formula & symmetry & system & method & net spin moment [μ_B/atom] \\
\hline
intermetallic CoFe(110) slab & Pm-3m & 4.0 Å thick & r²SCAN & 2.35 \\
Sn$_3$Mn$_6$YSiGe$_2$ & P-6m2 & - & GGA-PBEsol & 0.92 \\
VCl3 & - & sheet & WC & 0.50 \\
rhombohedral CrCl3 & R-3 & sheet, 1 layer & rVV10 & 0.75 \\
intermetallic CoCu(100) slab & C2/m & 4.0 Å thick & vdW-DF-cx & 0.83 \\
yttrium manganese arsenide (YMnAs$_2$) & P4/nmm & (100)-oriented surface, 3.9 Å thick & GGA-PBE & 0.55 \\
L12 MnNi3 & Pm-3m & (111) surface, 6.2 Å film & GGA-PBE & 1.39 \\
intermetallic FeIrCo$_{12}$ & R-3 & - & LDA & 1.47 \\
iron cobalt nickel boride (FeCo$_3$Ni$_4$B$_4$) & Amm2 & - & LAK & 0.64 \\
intermetallic BeFeCo$_2$ & Fm-3m & - & GGA-PBEsol & 1.15 \\
vanadium tin sulfide (VSnS$_4$) & - & isolated sheet & WC & 0.12 \\
fcc nickel(001) slab & - & 5.2 Å thick & WC & 0.70 \\